Computed values

EAM (force field) predicts that Co2Fe2Ni2Pd (Cm, monoclinic) (R3m ordered phase, 25% dissimilar pairs) has an E − E(Pm order, 46% unlike pairs) of 18.83 meV/atom.
HSE06 gives HfTiZr2O2 (Pm) (Pm order with 62% unlike pairs) (remark: doubtful: it includes the strain energy of another functional's geometry) an E − E(Pm order, 46% unlike pairs) of 4.573 meV/atom.
r²SCAN+D3(BJ) predicts that ZnAl2SnN4 (P1) has an E − E(Pm order, 46% unlike pairs) of -5.742 meV/atom.
rMS-RPBEl predicts that Al2GaN4Sc (P1, triclinic) (remark: doubtful: it includes the strain energy of another functional's geometry) has an E − E(Pm order, 46% unlike pairs) of -1.691 meV/atom.
HSE06 gives Al4NP2Sb (Ima2, orthorhombic) (remark: doubtful: it includes the strain energy of another functional's geometry) an E − E(Pm order, 46% unlike pairs) of 6.747 meV/atom.